Calculations on orthorhombic MoAs (Cmcm, orthorhombic) with DFT-r2SCAN yield a density of 8.958 g/cm³, a mean distance to the nearest neighbour of 2.568 Å, a lattice constant a of 3.279 Å, a lattice constant b of 9.006 Å, a lattice constant c of 12.87 Å and a mean distance from the Mo site to its first shell of neighbours of 2.607 Å.

With MACE-MPA-0 (machine-learned potential), we obtain for ilmenite-type ZnTiO<sub>3</sub> (R-3 configuration, 25% heteroatomic pairs) a volume of 11 Å³/atom.

With DFT-r2SCAN, we obtain for cubic TaRhNi<sub>4</sub> (F-43m, cubic) ((111) in-plane biaxial strain of -2%) a density of states within about 0.2 eV of the Fermi level of 0.989 states/eV per atom, an energy relative to the unstrained cell of 14.49 meV/atom and a mean in-plane stress, positive in tension of -10.18 GPa.

Calculations on rhombohedral Hf<sub>2</sub>Zr<sub>2</sub>C<sub>3</sub>O (R-3m, rhombohedral) (pressure: 10 GPa) with DFT-r2SCAN yield a lattice constant a of 3.252 Å, a lattice constant c of 31.70 Å, a density of 10.15 g/cm³, a mean distance to the nearest neighbour of 2.261 Å, a shortest distance from O to its first shell of neighbours of 2.349 Å and a longest distance from O to its first shell of neighbours of 2.349 Å.

With MACE-MPA-0 (machine-learned potential), we obtain for tetragonal Hf<sub>2</sub>CrIr<sub>2</sub>CuGa<sub>2</sub> (P-4m2, tetragonal) a shear modulus (Hill average) of 28.89 GPa, a Young's modulus (Hill average) of 82.29 GPa, an elastic constant C11 of 267.8 GPa, an elastic constant C12 of 103.7 GPa, an elastic constant C13 of 166.3 GPa and an elastic constant C33 of 215.2 GPa.

With DFT-r2SCAN, we obtain for cubic Ti<sub>3</sub>Mg (Pm-3m, cubic) a lowest optical phonon at the zone centre (negative if imaginary) of 169.3 cm⁻¹.

With DFT-r2SCAN, we obtain for CoAl7 (Fm-3m) a volume of 15 Å³/atom.

Calculations on cubic Ir<sub>7</sub>Ga (Fm-3m, cubic) with PET-MAD-S 1.6 (machine-learned potential) yield a longitudinal speed of sound in a polycrystal of 4.808 km/s, a transverse speed of sound in a polycrystal of 2.747 km/s and an elastic Debye temperature of 375.5 K.